Computed values

When C migration by the interstitial mechanism in TaN [P-6m2] (at rest C takes a site of N and pushes that atom out, in the fastest direction, within the (001) plane, under 1 bar each of CH4 and H2, as if the solution stayed dilute and no compound formed) is calculated with PBEsol + harmonic transition-state theory on rescaled r2SCAN geometries and vibrations (remark: not checked against measurements; a lower path may have been missed), the log10 P (permeability in atoms/m/s, T = 100 °C) is -93.9, the log10 P (permeability in atoms/m/s, T = 400 °C) is -39.5 and the log10 P (permeability in atoms/m/s, T = 800 °C) is -14.1.
We ran r2SCAN meta-GGA on the point defect Zr$_{\mathrm{C}}$ in 3C-SiC [F-43m] (remark: the spin is unsure) and found that its m$_{loc}$(Zr), q = +1, PAW-sphere projection is 0.39 μ_B.
We ran transition-state theory on r2SCAN+rVV10 on one H2 molecule in amorphous SiO2 of ordinary density, built by bond switching (at one cell's bottleneck, centred 2.37 Å from the nearest atom of the undisturbed glass, closest contact H to O 2.23 Å) (remark: this method missed its lab check on average over such films; the glass is a bond-switching model; what the saddle joins is unconfirmed; uncertain by an order of magnitude or more; this model of silica is too open, and so too permeable) and found that its cell-specific log10 permeability (mol/(m s Pa), dilute gas, T = 25 °C) is -16.7, its cell-specific log10 permeability (mol/(m s Pa), dilute gas, T = 200 °C) is -15.3, its cell-specific log10 permeability (mol/(m s Pa), dilute gas, T = 400 °C) is -14.6 and its cell-specific log10 permeability (mol/(m s Pa), dilute gas, T = 900 °C) is -13.7.
We ran PBEsol on r2SCAN geometries on one impact of a neutral 50 eV Ar atom on structurally rearranged model of a-Si$_{3}$N$_{4}$ with F and NH species (incident along the normal, on a line that passes 1.77 Å from H 0.7 Å above the top and 1.30 Å from N at the top, slab at 0 K) (remark: not checked against measurements; a longer run might end differently; one trajectory, not a mean; a learned potential made the glass) and found that its ΔE from the pre-impact slab and free projectile to the relaxed slab and everything that left it, at rest is 6.11 eV.
When an O atom (bonded to 1 In and 2 Zn; to 1 In and 3 Zn without the defect; 3.34 Å from the defect) at interstitial H (charge -1; as a hydroxyl; nearest metals Zn at 2.3 Å, Ga at 2.4 Å, Zn at 2.6 Å, Ga at 2.7 Å and Zn at 2.7 Å) in a-InGaZnO$_{4}$ is calculated with LAK on r2SCAN geometries (remark: such values missed their lab check; a learned potential made the glass; the structure isn't a minimum in HSE06; it may ionize in a larger cell; metals trap two of the electrons, and in HSE06 such forms are almost never as stable as charge +1; includes a lasting rearrangement of the glass), the ¹⁷O quadrupole coupling C_Q (eQV_zz/h) is 2.79 MHz.
When the point defect Fe$_{\mathrm{i}}$ in h-BN (using elemental reference phases for the atomic chemical potentials) is calculated with rev-vdW-DF2 with HSE06 band edges (remark: a lower state may be missing; not checked against measurements), the defect formation energy E^f for a mid-gap Fermi level is 3.68 eV and the thermodynamically stable charge state at E$_{F}$ = E$_{VBM}$ + E$_{g}$/2 is 0.00 e.
We ran ωB97M-V//ωB97X-D3(BJ) on gaseous Zn(NHMe) (name: (methylamido)zinc) and found that its change in anion energy upon geometry optimization from the neutral structure is -0.10 eV.
We ran ωB97X-D3(BJ) on gaseous Ir(C5Me5)(CO)⁻ (doublet, anion of: carbonyl(pentamethylcyclopentadienyl)iridium) and found that its Hirshfeld charge of the iridium atom is -0.11 e, its Hirshfeld charge on the pentamethylcyclopentadienyl ligand is -0.49 e, its carbonyl ligand Hirshfeld charge q(CO) is -0.40 e, its unpaired spin population on iridium from Hirshfeld analysis is 0.66, its Hirshfeld spin population on the pentamethylcyclopentadienyl ligand is 0.18 and its Hirshfeld spin population of the CO ligand is 0.17.
We ran a collision-limit estimate on r2SCAN-D4//PBE0-D3(BJ) on the gas-phase reaction ZrBr(NMe2)3 → ZrBr(NMe2)2 + NMe2 (remark: not checked against measurements) and found that its upper bound on log10(k∞/s⁻¹) at 200 °C is -18.9, its upper bound on log10(k∞/s⁻¹) at 300 °C is -12.1 and its upper bound on log10(k∞/s⁻¹) at 400 °C is -7.3.
We ran HSE06 (partly with r2SCAN force constants) + T-matrix and Boltzmann transport on the point defect Co$_{\mathrm{Al}}$ in AlN (1 × 10^20 defects per cm^3, each with charge -1 and 3 unpaired electrons, no phonon scattering by free carriers) (remark: the same calculation in r2SCAN missed its lab check on dopants that give free carriers; the defect's scattering is probably a little low; leaves out scattering by the defect's spin or reorientation) and found that its mode-averaged phonon-defect scattering rate at ν = 2 THz is 0.39 ns⁻¹, its mode-averaged phonon-defect scattering rate at ν = 3 THz is 3.3 ns⁻¹, its mode-averaged phonon-defect scattering rate at ν = 4 THz is 30 ns⁻¹, its mode-averaged phonon-defect scattering rate at ν = 6 THz is 160 ns⁻¹, its mode-averaged phonon-defect scattering rate at ν = 8 THz is 79 ns⁻¹ and its mode-averaged phonon-defect scattering rate at ν = 12 THz is 89 ns⁻¹.
When gaseous B(vinyl)2⁻ (triplet, anion of: divinylboron) is calculated with r2SCAN-D4//ωB97X-D3(BJ) (remark: the singlet is spin-contaminated, so the true gap is probably about twice this), the electronic energy difference (singlet minus triplet) is 0.08 eV.
We ran r2SCAN+rVV10 on the initially bare (0001) surface of α-Al$_{2}$O$_{3}$ after O → 2 Br exchange at 2.9 O sites per nm² (simulation cell with a 1.37 nm² cross-section parallel to the surface) (remark: a rebuilt layer, which a real surface needn't reach) and found that its pre-modification mean Bader charge of surface Al that becomes bonded to 1 added Br is 2.56 e, its mean Bader charge of surface Al bonded to 1 added Br, after modification is 2.53 e, its mean Al–O back-bond length before modification, for back bonds that stay intact, surface Al bonded to 1 of the added Br is 1.761 angstrom and its mean bond distance from surface Al carrying 1 added Br to its back-bonded O neighbors, intact bonds, after modification is 1.801 angstrom.
When vacancy-assisted Al migration in MoSi$_{2}$ [I4/mmm] (substitutional on the Si site, paired with V_Si) is calculated with r2SCAN meta-GGA, the Bader charge of Al in the lowest-energy configuration is 1.86 e, the Al magnetic moment in the lowest-energy configuration is 0.0 μ_B, the defect relaxation volume in the ground state is -0.1 Å³, the d$_{min}$(Al-Si) in the lowest-energy configuration is 2.56 angstrom and the d$_{min}$(Al-Mo) in the lowest-energy configuration is 2.60 angstrom.
We ran DD-PBE0 on r2SCAN+rVV10 geometries on a (111)-oriented SrTiO$_{3}$/CaZrO$_{3}$ perovskite superlattice (2 and 2 cation planes in turn, stress-free, space group R3) (remark: not checked against measurements) and found that its calculated VBM–CBM gap is 4.88 eV.
We ran scalar-relativistic CCSD(T) on an isolated pair of neutral Na and Kr atoms (lowest electronic state found, spin-unrestricted) (remark: unlike r2SCAN's) and found that its net number of unpaired electrons at 0.3 Å is 1.
We ran r2SCAN meta-GGA on a free-standing 1.32 nm thick (111) film of Rh [Fm-3m] (6 atomic layers, 300 K, current along [1-21]) (remark: not checked against measurements; magnetic here, unlike the bulk, perhaps spuriously; functionals differ widely on its moments) and found that its ballistic conductance per unit width is 30.7 G₀/nm, its G$_{ballistic}$/A is 1.80 ×10¹⁵ S/m², its ballistic conductance per area normalized to the bulk value is 0.782, its electrical conductivity normalized to the bulk value for the same constant relaxation time is 0.650 and its majority-spin fraction of the ballistic conductance is 47 %.